Formula  Symmetry  System  Theory  Result
LaRuCoAs2  I-4m2  -  r2SCAN meta-GGA  ρ × λ parallel to the c axis 13.60 10⁻¹⁶ Ω m²
Al4NP2As  R3m  -  GFN1-xTB (tight binding)  volume per atom 19.3 Å³ per atom
cubic V<sub>3</sub>Zn  Pm-3n, No. 223  -  HSE06 hybrid DFT  volume per atom 13.1 Å³ per atom
orthorhombic TaRuN<sub>2</sub>  Pmm2, No. 25  -  HISS+SOC  computed band gap 0.00 eV
ZnMoN2  P63/mmc  +1% biaxial strain in the (0001) plane, other dimensions held  SevenNet-0 (machine-learned potential)  strain energy E<sub>s</sub> 4.128 meV/atom; mean in-plane stress σ<sub>∥</sub> (positive = tensile) 6.374 GPa
tetragonal TiZrGe<sub>2</sub>As<sub>2</sub>  P4mm, No. 99  -  MACE-MPA-0 (machine-learned potential)  volume per atom 17.6 Å³ per atom
orthorhombic BeZn<sub>3</sub>SeTe<sub>3</sub>  Amm2, No. 38  -  MACE-MPA-0 (machine-learned potential)  isotropic shear modulus μ (Hill approximation) 25.05 GPa; Young's modulus (Voigt–Reuss–Hill average) 64.93 GPa; ν<sub>VRH</sub> 0.296; isotropic aggregate V<sub>P</sub> 4.065 km s⁻¹; v<sub>t</sub> (polycrystal) 2.187 km s⁻¹; Θ<sub>D</sub> (elastic) 244.0 K
tetragonal NbTaW<sub>2</sub>Mo<sub>4</sub>  P4/mmm, No. 123  -  r2SCAN meta-GGA  volume per atom 16.2 Å³ per atom